Simulation summary

| formula | case | functional | remark | adsorbate binding energy E_b (more negative = stronger binding) [eV] |
|---|---|---|---|---|
| α-cristobalite SiO2(101) (4.9 single silanols per nm²) with adsorbed HfI4 | coverage 0.61 per nm², intact | RPBE-D3//r²SCAN+rVV10 | the same calculation in r2SCAN+rVV10 missed its lab check | -0.81 |